Computed values

formula; system; method; remark; defect formation energy ΔHD,q (q = +2, EF = EV) [eV]; defect formation energy ΔHD,q (q = +1, EF = EV) [eV]
beta-O5V2; O-site vacancy, 2e site (0.68, 0.25, 0.0), in equilibrium with the decomposition products of the host; r²SCAN+rVV10 with HSE06 band edges; further charges may be stable; -2.79; -0.67